the Ni(CH3N(CH2)CH2CH2N(CH3)CH3)Cl2 adsorbate on the Al-terminated Ni2Al3(10-11) slab was studied in RPBE//rev-vdW-DF2 (remark: the same calculation in rev-vdW-DF2 missed its lab check), where its formation energy w.r.t. Ni(s) + CH4(g) + NH3(g) + HCl(g) + H2(g) equals 3.94 eV.

Within optB88-vdW//rev-vdW-DF2, HCO adsorbed on Rh(111) precovered with 1.9 (MeCp) per nm² (1.57 nm² cell) (remark: the same calculation in rev-vdW-DF2 missed its lab check on clean surfaces) is found to have a reaction energy to form it from the gases CH4, H2O and H2 of 1.11 eV.

Within rev-vdW-DF2, HCOO adsorbate on Ru(0001) with a preadsorbed Me-amd density of 3.1 nm⁻² (1.59 nm² cell, Me-amd: N,N'-dimethylacetamidinate) (remark: this method missed its lab check on clean surfaces) is found to have a reaction energy to form it from the gases H2O, CH4 and H2 of 0.97 eV.

Ga-site Ge near the a-Al2O3/a-InGa3Zn2O8 interface (0.6 Å into the amorphous InGa3Zn2O8 from interface 1, at a site bonded to 4 O, Fermi level at the VBM of amorphous InGa3Zn2O8, against Ge and α-Ga) was studied in HISS (remark: one site in one model; a hybrid's energy for a metal is a doubtful reference; not checked against measurements), where its formation energy (q = +1) equals -2.37 eV, its formation energy (q = 0) equals 2.49 eV and its formation energy (q = -1) equals 5.94 eV.

Within RPBE//rev-vdW-DF2, C adatom on Ir(211) already carrying 3.7 CHC species/nm² (1.09 nm² cell) (remark: the same calculation in rev-vdW-DF2 missed its lab check on clean surfaces; the search may have missed a lower arrangement of the layer) is found to have a formation energy relative to CH4(g) and H2(g) of 2.05 eV and a change in adsorption energy relative to the clean surface (positive = weaker binding) of 0.47 eV.

V_In near the interface of coherently strained In0.5Ga0.5As on InP(001) (8.1 Å into the In0.5Ga0.5As from interface 1, at a site bonded to 4 As, Fermi level at the VBM of In0.5Ga0.5As, against tetragonal In) was studied in r2SCAN (remark: one site in one model; the defect moves or rebonds away from this site; not checked against measurements), where its formation energy (q = +3) equals 3.46 eV, its formation energy (q = +2) equals 3.47 eV and its formation energy (q = 0) equals 3.59 eV.

Within HSE06, Si-site Ga near the a-SiO2/a-InGaZnO4 interface (5.7 Å into the amorphous SiO2 from interface 1, at a site bonded to 4 O, Fermi level at the VBM of amorphous InGaZnO4, against α-Ga and Si) (remark: one site in one model; a hybrid's energy for a metal is a doubtful reference; not checked against measurements) is found to have a formation energy (q = +1) of 6.38 eV, a formation energy (q = 0) of 6.42 eV and a formation energy (q = -1) of 7.13 eV.

Within HISS, an O vacancy near the interface of amorphous SiO2 on β-Ga2O3(010) (1.5 Å into the amorphous SiO2 from interface 1, at a site bonded to 2 Si, Fermi level at the VBM of β-Ga2O3, against O2 molecules) (remark: one site in one model; includes a wider rearrangement of the stack; not checked against measurements) is found to have a formation energy (q = +2) of 0.49 eV and a formation energy (q = +1) of 4.11 eV.

Within HSE06, the oxygen interstitial (O_i) in the vicinity of the SiO2–4H-SiC(11-20) interface (0.0 Å into the amorphous SiO2 from interface 1, bonded to 3 Si at charge +2, bonded to 2 Si at charge -2, Fermi level at the VBM of 4H-SiC, against O2 molecules) (remark: one site in one model; not checked against measurements) is found to have a formation energy (q = 0) of -0.87 eV.

interstitial H near the interface of Al2SiO5 on GaN(0001) (2.8 Å into the amorphous Al2SiO5 from interface 2, the N face, (000-1), of GaN against Al2SiO5, bonded to 1 O at charge +1, bonded to 1 Al at charge -1, Fermi level at the VBM of GaN, against H2 molecules) was studied in r2SCAN (remark: one site in one model; its depth differs with its charge; not checked against measurements), where its formation energy (q = +1) equals -2.48 eV.

Within HSE06 (relaxed in HSE06), interstitial O in amorphous In-Ga oxide (In:Ga = 2:1) (at a site where it rests at charge 0 as a peroxide ion, with O bonded to In at 2.18 Å, In at 2.23 Å, In at 2.26 Å, and O bonded to In at 2.17 Å, In at 2.43 Å, In at 2.56 Å, Fermi level at the conduction band minimum, against ½O2) (remark: a learned potential made the glass; not checked against measurements, and a related check on crystals missed; one site in one model) is found to have a defect formation energy, q = -2 of -0.95 eV.

atomic H adsorbed on Mo(321) precovered with 5.4 Si per nm² (1.11 nm² cell) was studied in RPBE//rev-vdW-DF2 (remark: the same calculation in rev-vdW-DF2 missed its lab check on clean surfaces), where its formation energy E_f with respect to gaseous H2 equals -0.51 eV and its change in adsorption energy relative to the clean surface (positive = weaker binding) equals 0.18 eV.

Within optB88-vdW//rev-vdW-DF2, Al(C2H5)Cp adsorbed on Al-terminated NiAl(100) (remark: the same calculation in rev-vdW-DF2 missed its lab check; an adsorbate's ring lies on the surface, and has nearly left its metal) is found to have an E_form (ref. Al(s), CH4(g), H2(g)) of 4.71 eV.

F interstitial in low-density amorphous InGaZnO4 (4.75 g/cm³) (at a site where it rests at charge -1 as a fluoride ion, with F bonded to Zn at 1.96 Å, Zn at 2.29 Å, Fermi level at the conduction band minimum, against ½F2) was studied in r2SCAN (remark: a learned potential made the glass; not checked against measurements; one site in one model), where its defect formation energy, q = -1 equals -3.47 eV.

Ga-site Hf near the a-HfO2/a-InGa3Zn2O8 interface (2.8 Å into the amorphous InGa3Zn2O8 from interface 1, at a site bonded to 4 O, Fermi level at the VBM of amorphous InGa3Zn2O8, against hcp Hf and α-Ga) was studied in HSE06 (remark: one site in one model; includes a wider rearrangement of the stack; not converged with the cell's size; a hybrid's energy for a metal is a doubtful reference; not checked against measurements), where its formation energy (q = +1) equals -6.64 eV.

the fluorine-on-oxygen substitutional defect in amorphous indium-gallium-zinc oxide (In:Ga:Zn molar ratio of 1:3:6) (mean over sites, Fermi level at the conduction band minimum, against ½F2 and ½O2) was studied in HISS (remark: a learned potential made the glass; not checked against measurements), where its defect formation energy, q = +1 equals -0.18 eV.

Within HSE06, interstitial F in amorphous In-Ga-Zn oxide (In:Ga:Zn = 1:1:2) (at a site where it rests at charge -1 as a fluoride ion, with F bonded to Ga at 1.91 Å, In at 2.22 Å, Fermi level at the conduction band minimum, against ½F2) (remark: a learned potential made the glass; not checked against measurements; one site in one model; includes a lasting rearrangement of the glass) is found to have a defect formation energy, q = -1 of -3.23 eV.

interstitial H near the interface of amorphous ZrO2 on amorphous Al2O3 (4.7 Å into the amorphous Al2O3 from interface 2, bonded to 1 O at charge +1, bonded to 2 Al at charge -1, Fermi level at the VBM of amorphous ZrO2, against H2 molecules) was studied in HSE06 (remark: one site in one model; not checked against measurements), where its formation energy (q = 0) equals 2.44 eV and its formation energy (q = -1) equals 4.67 eV.

Within r2SCAN+rVV10//rev-vdW-DF2, the CH3C(CH)N adsorbate on the Co/Si-terminated CoSi2(110) facet (remark: the same calculation in rev-vdW-DF2 missed its lab check) is found to have a reaction energy to form it from the gases CH4, NH3 and H2 of 2.47 eV.

CN* on Al/Cu-terminated θ-CuAl2(101) was studied in r2SCAN+rVV10//rev-vdW-DF2 (remark: the same calculation in rev-vdW-DF2 missed its lab check), where its reaction energy to form it from the gases CH4, NH3 and H2 equals 2.56 eV.

W_Hf near the interface of monolayer WS2 capped with amorphous HfO2 (2.3 Å into the amorphous HfO2 from interface 1, at a site bonded to 6 O, Fermi level at the VBM of monolayer WS2, against bcc W and hcp Hf) was studied in HSE06+D3(BJ) (remark: one site in one model; not converged with the cell's size; a hybrid's energy for a metal is a doubtful reference; not checked against measurements), where its formation energy (q = +2) equals 1.49 eV.

Al(CH3)2 adsorbed on the Cp-precovered, Al/Sc-terminated Al3Sc(111) surface (3.0 Cp/nm²) (2.03 nm² cell) was studied in optB88-vdW//rev-vdW-DF2 (remark: the same calculation in rev-vdW-DF2 missed its lab check on clean surfaces; the surface itself rearranges; may include a further rebuilding of the surface), where its E_form (ref. Al(s), CH4(g), H2(g)) equals 0.36 eV.

Within HISS, interstitial Ga near the a-Al2O3/a-InGaZn4O7 interface (4.7 Å into the amorphous Al2O3 from interface 1, bonded to 5 O at charge +3, bonded to 1 Al + 2 O at charge +1, Fermi level at the VBM of amorphous InGaZn4O7, against α-Ga) (remark: one site in one model; not converged with the cell's size; a hybrid's energy for a metal is a doubtful reference; not checked against measurements) is found to have a formation energy (q = +3) of -9.21 eV and a formation energy (q = +2) of -4.81 eV.

V_O near the m-ZrO2(001)/a-SiO2 interface (3.5 Å into the monoclinic ZrO2 from interface 2, at a site bonded to 3 Zr, Fermi level at the VBM of monoclinic ZrO2, against O2 molecules) was studied in HSE06 (remark: one site in one model; not checked against measurements), where its formation energy (q = 0) equals 6.25 eV.